Formula  Space group  Functional  Real part of the dielectric function at 633 nm  Absorptive part ε$_2$ of the complex permittivity for 633 nm light
B2 PrCd  -  DFT (r2SCAN)  -2.6  18
ScB$_2$C$_2$  Pbam, #55  DFT (r2SCAN)  2.3  6.1
YScPd2  P4/mmm  DFT (r2SCAN)  -6.3  7.4
MoIn4  Im-3m  DFT (r2SCAN)  20  17
PdInTe  F-43m  DFT (r2SCAN)  21  12
BaGeP  Pmma  r²SCAN+rVV10  5.5  7.5
Ba$_3$Ag$_9$Ga$_2$  Immm, #71  DFT (r2SCAN)  -10  14
AuSn  I4/mmm, #139  DFT (r2SCAN)  -27  20